Calculated properties

- tetragonal scheelite BiVO4 [I41/a], started as C2/c: AM05 (remark: doubtful: it includes the strain energy of another functional's geometry) energy relative to the I41/a structure -0.020 meV/atom
- TiNbO4 [Cmmm]: LAK (remark: doubtful: it includes the strain energy of another functional's geometry) energy relative to the I41/a structure -103.7 meV/atom